Computed values

Q: What does optPBE-vdW give for PdSmZn [P6̄2m, #189]?
A: The energy of formation is -0.7 eV/atom.

Q: What does DFT (r2SCAN) give for BiF₆Rb [R3̄, #148]?
A: The energy of formation is -2.4 eV/atom.

Q: What does SevenNet-l3i5 (machine-learned potential) give for Co2Cu5Al5 [P3m1]?
A: The energy of formation is -0.1 eV/atom.

Q: What does hybrid DFT (HSE06) give for Sr2Zr3O8 [C2/m]?
A: The energy of formation is -3.4 eV/atom.

Q: What does PBEsol+D3(BJ) give for Al₄Mg₅Zn₄ [I4/m, #87] (remark: doubtful: it includes the strain energy of another functional's geometry)?
A: The energy of formation is 0.0 eV/atom.

Task: estimate the hybrid DFT (HSE06) result for Ga5N2P2As [Imm2].
Answer: energy of formation -0.3 eV/atom

Q: What does DFT-LDA give for GaNTi₃ [P4/mbm, #127] (remark: doubtful: it includes the strain energy of another functional's geometry)?
A: The energy of formation is -1.2 eV/atom.

Task: estimate the mBEEF result for CaMgLaAg [P4mm] (remark: doubtful: it includes the strain energy of another functional's geometry).
Answer: energy of formation -0.2 eV/atom

Q: What does DFT (PBEsol) give for Cs₂STe₂Zn₂ [C2/m, #12]?
A: The energy of formation is -0.8 eV/atom.

Q: What does DFT (PBEsol) give for Hf3SiN [Cmcm]?
A: The energy of formation is -1.3 eV/atom.

Task: estimate the DFT (PBEsol) result for MgYCu4 [F-43m].
Answer: energy of formation -0.2 eV/atom

Task: estimate the DFT (r2SCAN) result for Mg6BiSbN [F-43m].
Answer: energy of formation -0.4 eV/atom

Q: What does hybrid DFT (HSE06) give for ScTa8 [I4/mmm]?
A: The energy of formation is 0.1 eV/atom.

Q: What does DFT (PBEsol) give for AgAlMg₆ [I4/mmm, #139]?
A: The energy of formation is 0.0 eV/atom.

Task: estimate the r2SCAN+SOC result for Ag₂AlCu₃ [P2/m, #10] (remark: doubtful: it includes the strain energy of another functional's geometry).
Answer: energy of formation 0.0 eV/atom

Q: What does DFT (PBEsol) give for Pd2Ag7 [P-31m]?
A: The energy of formation is 0.0 eV/atom.

Task: estimate the DFT (r2SCAN) result for Cs₂F₂I₄Ru [I4/mmm, #139].
Answer: energy of formation -1.5 eV/atom

Q: What does rev-vdW-DF2 give for AgBrH₃N [P2₁/m, #11] (remark: doubtful: it includes the strain energy of another functional's geometry)?
A: The energy of formation is -0.4 eV/atom.

Q: What does DFT-LDA give for NiCu2Sn4 [C2/m] (remark: doubtful: it includes the strain energy of another functional's geometry)?
A: The energy of formation is -0.1 eV/atom.

Q: What does r2SCAN+D3(BJ)-ATM give for Al₃As₄S₁₆Sc [I4̄, #82]?
A: The energy of formation is -0.6 eV/atom.

Q: What does hybrid DFT (HSE06) give for ordered Ta₀.₅Nb₀.₅WCo₆ [Fmm2, #42] (remark: doubtful: it includes the strain energy of another functional's geometry)?
A: The energy of formation is 0.2 eV/atom.

In experiments on In2Te5 (phase not stated), the formation enthalpy is -0.2838 eV/atom.
Task: estimate the r2SCAN+D3(BJ)-ATM result for In₂Te₅ [C2/m, #12].
Answer: energy of formation -0.3 eV/atom

Task: estimate the r2SCAN+D3(BJ) result for MoNbS₂Se₂ [C2/m, #12].
Answer: energy of formation -1.0 eV/atom

Q: What does MACE-MPA-0 (machine-learned potential) give for Si₄Ta₃Ti₂ [P2₁/c, #14]?
A: The energy of formation is -0.6 eV/atom.

Task: estimate the DFT (r2SCAN) result for Fe₄Mn₂Ni₃Pt₃ [P4mm, #99].
Answer: energy of formation -0.3 eV/atom

Q: What does DFT (r2SCAN) give for ordered Li₃Ba₂Ta₀.₅Nb₀.₅N₄ [C2, #5]?
A: The energy of formation is -1.1 eV/atom.

Task: estimate the DFT (r2SCAN) result for Pb4Sn4S2Te3Se3 [P2/m].
Answer: energy of formation -0.5 eV/atom

Q: What does SevenNet-0 (machine-learned potential) give for RhV₇ [I4/mmm, #139]?
A: The energy of formation is -0.2 eV/atom.

Task: estimate the GAM result for Cu2SiO3 [Cmc21] (remark: doubtful: it includes the strain energy of another functional's geometry).
Answer: energy of formation -1.3 eV/atom

Q: What does DFT (PBEsol) give for Bi₃InPd₄ [Imm2, #44]?
A: The energy of formation is -0.3 eV/atom.

Task: estimate the DFT-LDA result for ScGe3 [P63/mmc] (remark: doubtful: it includes the strain energy of another functional's geometry).
Answer: energy of formation -0.4 eV/atom

Q: What does r2SCAN+SOC give for Y3Sn7 [Cmmm] (remark: doubtful: it includes the strain energy of another functional's geometry)?
A: The energy of formation is -0.6 eV/atom.